First-principles data

Within RPBE ΔSCF on r2SCAN+rVV10 geometries, a surface Ni atom (bonded to 4 Si, and to I of the adsorbate; 0.2 Å above the adsorbate-free surface's top heavy atom; one of 2 alike) beside reacted HfI4 (split into HfI2 (on Ni and Si), I (on Ni) and I (on Si)) on clean NiSi(010) slab (Miller indices referred to the Pnma cell with b shortest) (0.89 nm⁻² coverage) (remark: its lab check passed, but had no case like this; the thin slab distorts; the surface is metastable, as it has a lower form; other products may be lower) is found to have a Ni 2p3/2 binding energy shift relative to the substrate peak of -0.82 eV.
Within RPBE ΔSCF on r2SCAN+rVV10 geometries, a surface Ni atom (bonded to H and 9 Ni, and to C of the adsorbate; level with the adsorbate-free surface's top heavy atom; one of 2 alike) beside the adsorbed product of the step ZnEt2 → ZnEt* + Et* on bare Ni(111) (coverage 1.20 per nm²) (remark: its lab check passed, but had no case like this; the product may have lower forms; about the mean of a spin-split line) is found to have a Ni 2p3/2 binding energy shift relative to the substrate peak of -0.16 eV.